First-principles data

Ba$_{2}$TeSeO$_{6}$ [Pm] was studied in SevenNet-l3i5 (machine-learned potential), where its E$_{form}$ equals -1.9 eV/atom.
Within MACE-MPA-0 (machine-learned potential), Cd$_{8}$Se$_{2}$Te$_{3}$S$_{3}$ [Pm] is found to have an E$_{form}$ of -0.6 eV/atom.
Within optB88-vdW, WPt$_{3}$Te$_{8}$ [Imm2] is found to have an E$_{form}$ of 0.0 eV/atom.
Within PET-OMat-S (machine-learned potential), BaCaH4 [Pmn21] is found to have an E$_{form}$ of -0.5 eV/atom.
Ta3B2Si [P-3m1] was studied in PET-OMAD-S (machine-learned potential), where its E$_{form}$ equals -0.5 eV/atom.
Cu$_{3}$CSe [Amm2] was studied in PET-MAD-S 1.6 (machine-learned potential), where its E$_{form}$ equals 0.5 eV/atom.
Within PBEsol, C11b niobium disilicide [I4/mmm] is found to have an E$_{form}$ of -0.6 eV/atom. Experiment gives NbSi2 (P6222) a formation enthalpy of -32.1 kcal/mol (298 K).
Within PBEsol+D3, AlGaSb$_{2}$ [P-4m2] (remark: doubtful: it includes the strain energy of another functional's geometry) is found to have an E$_{form}$ of -0.1 eV/atom.
orthorhombic In2ZnNi12Tb [Pmm2] was studied in PBE, where its E$_{form}$ equals -0.1 eV/atom.
Cd4HgTe5 [Imm2] was studied in PBEsol, where its E$_{form}$ equals -0.3 eV/atom.
Within PET-OMat-S (machine-learned potential), ScTaGe$_{2}$Te$_{2}$ [P4mm] is found to have an E$_{form}$ of -0.5 eV/atom.
Cd$_{5}$ZnS$_{5}$Se [P31m] was studied in PET-OMat-S (machine-learned potential), where its E$_{form}$ equals -0.7 eV/atom.
InGa7Se8 [P3m1] was studied in PBEsol+D3(BJ) (remark: doubtful: it includes the strain energy of another functional's geometry), where its E$_{form}$ equals -0.5 eV/atom.
Within PET-OMat-S (machine-learned potential), ScPtCdAl [F-43m] is found to have an E$_{form}$ of -0.5 eV/atom.
TlNiZrF$_{7}$ [Cmcm] was studied in PBE+U, where its E$_{form}$ equals -3.2 eV/atom.
Within LDA, MoSnTe4 [P3m1] (remark: doubtful: it includes the strain energy of another functional's geometry) is found to have an E$_{form}$ of 0.1 eV/atom.